Calculated properties

| formula | space group | case | method | remark | surface energy [J/m²] |
|---|---|---|---|---|---|
| MgBe2N2 | P-3m1 | (10-11) surface, 13.6 Å film | MACE-MPA-0 (machine-learned potential) | - | 1.42 |
| Al$_{4}$Ni$_{5}$Sc | P4/mmm, no. 123 | (1 1 0)-oriented surface, film 8.2 angstroms in thickness | hybrid DFT (HSE06) | doubtful: it includes the strain energy of another functional's geometry | 1.57 |
| AlCuRh$_{2}$ | Fm$\bar{3}$m, no. 225 | (1 1 0)-oriented surface, film 4.2 angstroms in thickness | r2SCAN+D3(BJ) | - | 2.54 |
| PtPd6Au2 | C2/m | (001) surface, 15.8 Å film | hybrid DFT (HSE06) | doubtful: it includes the strain energy of another functional's geometry | 1.45 |
| YNbN2 | Pnma | (010) surface, 6.5 Å film | PET-OMAD-S (machine-learned potential) | - | 1.96 |
| AlPd$_{2}$LaMg | P4/nmm, no. 129 | (1 0 0)-oriented surface, film 6.4 angstroms in thickness | WC | doubtful: it includes the strain energy of another functional's geometry | 1.26 |
| Sn$_{2}$AgLa$_{8}$ | C2/m, no. 12 | (1 0 0)-oriented surface, film 9.4 angstroms in thickness | DFT (r2SCAN) | - | 0.89 |
| FeScSi | P4/nmm, no. 129 | (1 0 0)-oriented surface, film 7.8 angstroms in thickness | DFT (PBEsol) | - | 2.23 |